amorphous Al₂O₃ with 7.2 F atoms/nm², F atom (bonded to Mo, and to Al of the surface) of intact adsorbed MoF6, coverage 0.90 per nm²; HSE06 ΔSCF on r2SCAN+rVV10 geometries (remark: its lab check passed, but had no case like this; one small patch, and a learned potential made the glass; the surface is metastable, as it has a lower form; at best metastable, as a reacted form is lower; less sure, as electrons probably drifted into a level that the hole pulls down); F 1s XPS peak position on a binding-energy scale zeroed at the adsorbate-free surface's vacuum level and calibrated with one measured line: 693.91 eV
α-cristobalite SiO2(101) with 4.9 single silanols per nm², F atom (in C2H5F4W; bonded to W; accepting an H bond from O; one of 3 alike) of the adsorbed product of the step O-WF5* + BEt3 → O-WEtF4* + BEt2F (earlier: WF6 binds at O-H and loses F as HF), coverage 0.61 per nm²; HSE06 ΔSCF on r2SCAN+rVV10 geometries (remark: its lab check passed, but had no case like this; the product may have lower forms); F 1s XPS peak position on a binding-energy scale zeroed at the adsorbate-free surface's vacuum level and calibrated with one measured line: 691.32 eV
hydroxylated m-HfO₂(-111) with terminal and bridging OH coverages of 2.3 and 2.3 nm⁻², F atom (bonded to S, and to Hf of the surface) of intact adsorbed SF6, coverage 0.76 per nm²; PBEsol ΔSCF on r2SCAN+rVV10 geometries (remark: its lab check passed, but had no case like this; less sure, as electrons probably drifted into a level that the hole pulls down); F 1s XPS peak position on a binding-energy scale zeroed at the adsorbate-free surface's vacuum level and calibrated with one measured line: 693.64 eV
Ru(0001)-(2×2) with 0.25 ML of O in hcp sites, F atom (bonded to W, and to Ru of the surface; one of 2 alike) of intact adsorbed WF6, coverage 0.99 per nm²; PBEsol ΔSCF on r2SCAN+rVV10 geometries (remark: its lab check passed, but had no case like this; partly dissociated, with a bond stretched by over 18%; a bond of the surface opens); F 1s core-level binding energy relative to E_F (calibrated against one experimental peak): 683.41 eV